Computed values

crystal & case & method & remark & lowest single-hop oxygen-to-oxygen proton migration barrier, charge +1 [eV] \\
\hline
hydrogen interstitial (H_i) in amorphous InGaZnO₄ & mean over 8 sites with 1 In + 1 Ga around the hydroxyl's O & HSE06 & a learned potential made the glass; not checked against measurements & 0.68 \\